First-principles data

1. CdZn3Sb8 (C2): DFT-r2SCAN shear elastic modulus 22 GPa, modulus of elasticity in tension 57 GPa
2. lithium hafnium telluride LiHf4Te8 (C2/m, monoclinic): r2SCAN+rVV10 shear elastic modulus 24 GPa, modulus of elasticity in tension 58 GPa
3. Mg-Rh-Cu compound Mg4RhCu (I422, tetragonal): DFT-r2SCAN shear elastic modulus 36 GPa, modulus of elasticity in tension 92 GPa
4. CaCu5 (P6/mmm): DFT-PBEsol shear elastic modulus 45 GPa, modulus of elasticity in tension 119 GPa
5. Cs2In2TeS3 (C2/c, monoclinic): r2SCAN+rVV10 shear elastic modulus 8 GPa, modulus of elasticity in tension 20 GPa
6. La-Al compound La3Al (Pm-3m, cubic): r2SCAN+rVV10 shear elastic modulus 20 GPa, modulus of elasticity in tension 52 GPa
7. stannous tungstate (P21/c, monoclinic): DFT-r2SCAN shear elastic modulus 116 GPa, modulus of elasticity in tension 300 GPa
8. La-Y-Cd compound La6YCd (Fm-3m, cubic): DFT-PBEsol shear elastic modulus 21 GPa, modulus of elasticity in tension 52 GPa
9. samarium nickel hydride SmNiH3 (Cmcm, orthorhombic): DFT-r2SCAN shear elastic modulus 58 GPa, modulus of elasticity in tension 145 GPa
10. Ge3TeSe2 (Pnma, orthorhombic): r2SCAN+rVV10 shear elastic modulus 17 GPa, modulus of elasticity in tension 41 GPa
11. thallium neodymium telluride TlNdTe2 (R-3m, rhombohedral): r2SCAN+rVV10 shear elastic modulus 20 GPa, modulus of elasticity in tension 51 GPa
12. lithium copper oxide LiCuO2 (C2/m, monoclinic): r2SCAN+U shear elastic modulus 49 GPa, modulus of elasticity in tension 126 GPa
13. PbP2N4 (Ama2): DFT-r2SCAN shear elastic modulus 84.9 GPa, modulus of elasticity in tension 215 GPa
14. KInAs4 (Fdd2): DFT-r2SCAN shear elastic modulus 19 GPa, modulus of elasticity in tension 48 GPa
15. sodium indium tin phosphide NaInSnP2 (R3m, rhombohedral): r2SCAN+rVV10 shear elastic modulus 27 GPa, modulus of elasticity in tension 66 GPa
16. CsRb2Ag2GaSeS3 (P21/c): r2SCAN+rVV10 shear elastic modulus 6 GPa, modulus of elasticity in tension 16 GPa
17. strontium lead selenide SrPb3Se4 (Pm-3m, cubic): r2SCAN+rVV10 shear elastic modulus 29 GPa, modulus of elasticity in tension 73 GPa
18. HfZrOsPdSb2 (Pmm2, orthorhombic): DFT-r2SCAN shear elastic modulus 67 GPa, modulus of elasticity in tension 175 GPa
19. indium sulfide In4S3 (C2/m, monoclinic): DFT-r2SCAN shear elastic modulus 13 GPa, modulus of elasticity in tension 34 GPa
20. perovskite lanthanum indate: DFT-r2SCAN shear elastic modulus 63 GPa, modulus of elasticity in tension 167 GPa
21. strontium magnesium tin oxide SrMgSn2O6 (R3, rhombohedral): DFT-r2SCAN shear elastic modulus 64 GPa, modulus of elasticity in tension 165 GPa
22. scandium indium nitride ScInN2 (P-6m2, hexagonal): DFT-r2SCAN shear elastic modulus 65 GPa, modulus of elasticity in tension 171 GPa
23. Ca-Pt compound CaPt5 (P6/mmm, hexagonal): DFT-r2SCAN shear elastic modulus 78 GPa, modulus of elasticity in tension 206 GPa
24. HgGaAlGeAs4 (I-4, tetragonal): DFT-r2SCAN shear elastic modulus 39 GPa, modulus of elasticity in tension 97 GPa
25. Cs2HgCdF6 (Fm-3m): DFT-PBEsol shear elastic modulus 20 GPa, modulus of elasticity in tension 53 GPa
26. titanium tantalum tungsten nitride TiTa2W2N3 (I4/mmm, tetragonal): DFT-r2SCAN shear elastic modulus 176 GPa, modulus of elasticity in tension 448 GPa
27. Fe-Co-Ga compound Fe4CoGa2 (R-3m, rhombohedral): DFT-r2SCAN shear elastic modulus 65 GPa, modulus of elasticity in tension 170 GPa
28. V-Ru-Ir compound VRuIr6 (Fm-3m, cubic): DFT-r2SCAN shear elastic modulus 239 GPa, modulus of elasticity in tension 584 GPa
29. ZnGaNOF6 (Pnma, orthorhombic): r2SCAN+rVV10 shear elastic modulus 24 GPa, modulus of elasticity in tension 57 GPa
30. manganese bismuth (P63/mmc, hexagonal): DFT-r2SCAN shear elastic modulus 24 GPa, modulus of elasticity in tension 64 GPa
31. calcium bismuth sulfide CaBi6S4 (P-3m1, trigonal): DFT-r2SCAN shear elastic modulus 13 GPa, modulus of elasticity in tension 33 GPa
32. Ti2V4O9 (P-3c1): r2SCAN+U shear elastic modulus 96 GPa, modulus of elasticity in tension 250 GPa